| Crystal | Symmetry | Theory | Result |
|---|---|---|---|
| rhombohedral Dy₄Se₃ | R-3m, no. 166 | r2SCAN+rVV10 | V/N 25.2 Å³/atom |
| (111) monoclinic YMoB₃ surface | P2₁/m, no. 11 | DFT (r2SCAN) | surface energy 2.30 J m-2 |